Simulation summary

[hybrid DFT (HSE06)] Mo3Se2S4 (P-62m): calculated smallest valence-to-conduction band separation at the same k-point = 1.83 eV
[r2SCAN, from the Fermi surface] Ru4AlSi3 (R3): ⟨ω_p⟩ = 2.52 eV
[DFT (r2SCAN)] V2HO (R-3m): formation energy = -1.17 eV/atom
[DFT-PBEsol] ordered ScGe0.25Si0.75 (Pmm2), wavelength: 633, thickness: 10: mean absorption cross section per unit volume of a small sphere in water at wavelengths from 700 to 1350 nm = 7.1 μm² per μm³, imaginary part of the interband dielectric function averaged over 800–2500 nm = 20.4
[r2SCAN+rVV10] CsPbF3 (R3m): mass per unit volume = 5.11 g/cm3, energy relative to competing phases = 227 meV per atom, cohesive energy per atom = 3.83 eV/atom [experiment: CsPbF3 (Pm-3m): density = 6 g/cm³]
[r2SCAN+rVV10] K3PdF5 (P4/mbm): magnetization M = 0.00 μ_B/atom
[RPBE against the same structure] MgPtGe (F-43m), compare: structure: E − E_ref (RPBE, ref: lower-energy structure in the trial report) = 38 meV per atom
[Boltzmann equation in PET-MAD, on a structure that the potential relaxed and DFT didn't] TlLu2Ga3O9 (P63cm), temperature: 300: proportion of lattice thermal conductivity due to interband phonon tunnelling at 300 K (Boltzmann transport, machine-learned interatomic potential) = 5 %, Γ_4ph/Γ_total of heat-carrying modes (300 K, BTE, ML potential) = 5 %, mean free path above which phonons carry half of the heat at 300 K (Boltzmann transport, machine-learned potential) = 81.7 nm